Simulation summary

[DFT (r2SCAN)] amorphous Ga-Zn-O with Ga:Zn = 2:1, Ga atom (bonded to 4 O; 1.97 Å from the defect) at an O vacancy with two H 3.4 and 5.8 Å away (charge +2; as one H on metal and a hydroxyl; the missing O was bonded to 2 Ga and 1 Zn; the metals nearest to the vacant site are Ga at 1.7 Å, Ga at 2.0 Å, Zn at 2.2 Å, Ga at 3.3 Å and Zn at 3.4 Å) (remark: such values missed their lab check; a learned potential made the glass; includes a lasting rearrangement of the glass): C_Q (e²qQ/h) of ⁷¹Ga = -17.2 MHz, asymmetry parameter η of the electric field gradient tensor = 0.53
[DFT (r2SCAN)] In-Ga-Zn oxide (amorphous, 5:1:3 metal atomic ratio), O atom (bonded to 1 In, 1 Ga and 2 Zn; 2.79 Å from the defect) at an O vacancy (charge 0; the missing O was bonded to 2 In and 2 Zn; nearest metals Zn at 1.5 Å, In at 1.9 Å, In at 2.0 Å, Zn at 2.9 Å and Zn at 3.5 Å) (remark: not checked against measurements; a learned potential made the glass; the structure isn't a minimum in HSE06; with the core hole its sign may differ): O 1s binding energy shift in the initial-state approximation, relative to the O mean in the pristine film = 0.41 eV, defect-induced initial-state shift in the O 1s binding energy of the same atom = 0.13 eV
[DFT (r2SCAN)] amorphous Ga-Zn-O with Ga:Zn = 1:2, O atom (bonded to 2 Ga and 2 Zn; 3.64 Å from the defect) at interstitial H (charge -1; as a hydroxyl; nearest metals Zn at 2.4 Å, Zn at 2.5 Å, Zn at 2.6 Å, Zn at 2.6 Å and Ga at 3.2 Å) (remark: such values missed their lab check; a learned potential made the glass; metals trap two of the electrons, and in HSE06 such forms are almost never as stable as charge +1; includes a lasting rearrangement of the glass): oxygen-17 quadrupolar coupling C_Q = 3.20 MHz, asymmetry parameter η of the electric field gradient tensor = 0.53
[DFT (PBEsol)] Al3Zr [I4/mmm], interstitial O next to a vacancy of Zr, D023 structure (remark: not checked against measurements): formation energy relative to the most stable O site in the extreme Al-rich limit, where a native defect has zero formation energy = 0.00 eV, formation energy relative to the most stable O site in the extreme Zr-rich limit, where a native defect has zero formation energy = 1.98 eV, ΔE_f relative to the most stable O site (midpoint chemical potentials) = 0.68 eV
[LAK on r²SCAN geometries] In-Ga-Zn oxide (amorphous, 3:2:1 metal atomic ratio), In atom (bonded to 6 O; 2.47 Å from the defect) at an O vacancy with one H 6.8 Å away (charge +1; as H on metal; the missing O was bonded to 2 In, 1 Ga and 1 Zn; the metals nearest to the vacant site are Zn at 1.9 Å, In at 1.9 Å, Ga at 2.3 Å, In at 2.5 Å and In at 3.4 Å) (remark: such values missed their lab check, which had only other elements; a learned potential made the glass; includes a lasting rearrangement of the glass): ¹¹⁵In nuclear quadrupole coupling constant (C_Q) = 186 MHz
[DFT (r2SCAN)] S impurity at the hcp Ru (11-24)[1-100] symmetric tilt GB, interstitial impurity, 1.55 impurity atoms per nm²: shortest S-Ru contact = 2.23 Å, Bader partial charge on the S solute = -0.62 e, increase in normal expansion over the pure, solute-free grain boundary = 0.13 Å
[PBE0-D3(BJ)/SMD//B3LYP-D4] Si–N bond cleavage in the silicon nitride cluster model Si(NH2)(OH)2-NH2 by F⁻ with NH4⁺ in aqueous solution, 3 additional explicit water molecules, 1 M preassociated etchant, associative pathway (remark: this method missed its lab check; in ωB97M-V/SMD it lies below a neighboring minimum, so is no barrier from that side): ΔG of TS2 vs. separated reactants (H transfer, 25 °C) = 24.1 kJ mol⁻¹
[DFT (PBEsol)] W [Im-3m], randomly placed Pd atoms on W sites, 12.0 per 100 lattice sites: root mean square deviation (RMSD) of atomic positions from the lattice sites = 0.06 Å, largest principal lattice strain in any cell vs. the perfect crystal at the same volume (±2 points) = 0.3 %
[r²SCAN+rVV10] OH-terminated α-cristobalite SiO2(101), 4.9 single SiOH/nm², reaction O-H* + Co(iPr-amd)2 → O-Co(iPr-amd)* + HiPr-amd (first ligand exchange; iPr-amd = N,N'-diisopropylacetamidinato), A = 1.63 nm² per surface cell (remark: its electronic state is in doubt): ZPE contribution to the surface reaction barrier E_a, referenced to the adsorbed reactant = -0.06 eV, zero-point correction to E_ads before reaction = 0.04 eV
[PBEsol ΔSCF on HSE06+D3(BJ) geometries] a-HfO2/1L-MoS2 heterostructure, Hf atom (bonded to 5 O at 2.03 to 2.27 Å and 1 S at 2.48 Å; 2.0 Å from the defect's centre; 2.2 Å into the amorphous HfO2 from the interface) at an O vacancy (charge 0; 1.1 Å into the amorphous HfO2 from the interface) in a stack (remark: atoms' shifts narrowly missed their lab check; one small model of the interface; includes a wider rearrangement of the stack; atoms move off their sites; the frozen core made Hf's shifts 21% too large in test molecules): Hf 4f binding energy shift with respect to the same atom without the defect = 0.08 eV, initial-state component of the Hf 4f CLS vs. the same atom in the defect-free cell = 0.29 eV, Hf 4f chemical shift due to final-state effects, relative to the same atom in the defect-free system = -0.21 eV
[r²SCAN+rVV10 on rev-vdW-DF2 geometries] pristine AlN(10-10), ordered monolayer of the sulfonic acid C18H38O3S (R-SO3H → RSO3* + H*, R = octadecyl, H* on a surface anion), coverage 3.24 molecules nm⁻², 1 per surface cell (remark: not checked against measurements): monolayer formation energy per molecule from the uncoated substrate and the vapor (negative values favorable) = -6.62 eV
[r²SCAN+rVV10] antipolar o-HfO2 (Pbca) with 6.25% of cation sites occupied by Mg and 12.5% by Ta, 0 GPa, Hf26Ta4Mg2O64 quasirandom supercell, single configuration (remark: not checked against measurements): shortest lattice parameter of the pseudocubic cell = 4.968 Å, intermediate pseudocubic lattice parameter = 5.030 Å, longest pseudocubic lattice parameter = 5.197 Å
[r²SCAN with HSE06 band edges] tungstic oxide (WO3) [P2_1/c], substitutional vanadium impurity at the W site (remark: less sure for a partly filled d or f shell; the host's gap is unsure; this method missed its lab check): triple donor level (3+/2+) above E_v = 0.76 eV, triple donor level (3+/2+) below E_c = 2.34 eV
[TASK] Nb-on-Hf substitutional defect near the amorphous HfO2/amorphous SiO2 heterointerface, z = 0.2 Å into a-HfO2 (z = 0 at interface 2), bonding neighbors: 7 O (remark: one site in one model; not converged with the cell's size; the same calculation in HSE06 missed its lab check): effective correlation energy U_eff at charge state 0 = 1.34 eV, effective correlation energy U_eff at charge state -1 = 0.11 eV
[r²SCAN-D4//ωB97X-D3(BJ)] gas-phase ion-pair formation e⁻ + Hf(OMe)4(SMe2) → Hf(OMe)3(SMe2)⁺ + OCH3⁻ + e⁻ (remark: not checked against measurements): thermochemical threshold at 0 K = 7.66 eV
[HSE06 ΔSCF on r²SCAN+rVV10 geometries] GaN(10-10), with one NH2 on each top Ga and one H on each top N, Ga atom (in C2H6Ga; bonded to 2 C, and to 2 N of the surface) of the adsorbed product of the step N-H* + GaMe3 → N-GaMe2* + CH4, coverage 1.01 per nm² (remark: not checked against measurements; the product may have lower forms): Ga 2p3/2 CLS (ref. Ga bound to 3 C in GaMe3 gas) = -2.14 eV